First-principles data

1. Hf4MgGaN2 [P-6m2]: DFT (r2SCAN) energy of formation -1.13 eV per atom